Ag2CdZn (P4/mmm), (101) surface by r²SCAN+rVV10 → surface energy σ 1.23 J/m^2
orthorhombic NbMnB3 (Cmcm, no. 63), (010) surface, nonmagnetic calculation by r²SCAN → surface energy σ 2.73 J/m^2
trigonal Ti6ON (P-31c, no. 163), (10-10) surface by r²SCAN → surface energy σ 2.15 J/m^2
rhombohedral BiCd2AlO6 (R3, no. 146), (10-17) surface by r²SCAN+rVV10 → surface energy σ 1.16 J/m^2
orthorhombic Sc5Pd2Ga5 (Immm, no. 71), (012) surface by GGA-PBEsol → surface energy σ 1.40 J/m^2
AgCu2PSe4 (I-42m), (001) surface by r²SCAN (remark: may be polar) → surface energy σ 0.64 J/m^2
La3SiCl3 (I4132), (310) surface by r²SCAN → surface energy σ 0.53 J/m^2
monoclinic Ag7Cd16InGa8S32 (Cm, no. 8), (110) surface by r²SCAN → surface energy σ 0.31 J/m^2